r2SCAN molecular dynamics run on α-cristobalite SiO2(101) with 4.9 Si-H per nm², recoil ejection of H from the surface, 4.518 eV H recoil perpendicular to and away from the surface, outermost site, 1 H–Si surface bond, cell area 1.63 nm², 0 K, one run finished: kinetic energy of the H along the normal (at 1.93 fs) = 3.25 eV, kinetic energy of the H along the normal (at 4.42 fs) = 1.54 eV, kinetic energy of the H along the normal (at 8.16 fs) = 0.65 eV, kinetic energy of the H along the normal (at 13.55 fs) = 0.31 eV